{"formula": "Si(100)-p(2×2) (bare surface, buckled dimers)", "case": "reaction B2H6 → B2H5* + H*, 1.18 nm² cell", "xc": "HSE06-D3(BJ)//r2SCAN+rVV10", "remark": "not checked against measurements; other bonds change too", "reaction energy (from the separated reactants to the adsorbed products) [eV]": -1.91}